Computed values

We ran r2SCAN+rVV10 on melt-quenched amorphous Si0.58Zr0.23B0.19O1.91 (remark: a learned potential made the glass) and found that its mass per unit volume is 2.843 g/cm^3, its Young's modulus of elasticity is 60.0 GPa, its cation coordination number (mean) is 4.18, its average bond length is 1.717 Å and its formation energy E_f is -3.03 eV per atom.
We ran r2SCAN+rVV10 on melt-quenched amorphous Se0.52As0.43Ag0.05 (remark: a learned potential made the glass) and found that its mass per unit volume is 4.687 g/cm^3, its Young's modulus of elasticity is 18.4 GPa, its average atomic coordination is 2.66, its average bond length is 2.473 Å and its formation energy E_f is -0.0155 eV per atom.